DFT results

ScAl2N3 [Immm], on the lattice of GaAl2N3 by GGA-PBEsol => mean nearest-neighbour distance 2.000 Å, average distance from the Sc site to its 6 nearest neighbors 2.107 Å
LiMnPO4 [R-3] by GGA-PBE (remark: not the ground state) => calculated E_g 1.91 eV